Calculated properties

BaGeTeO6 (P312) | r2SCAN meta-GGA | wavenumber ν̃ of the most intense IR line: 520 cm^-1 | highest infrared intensity among the vibrational modes: 2149 km/mol | total infrared intensity: 5410 km/mol | highest LO frequency of the IR-active modes: 734 cm^-1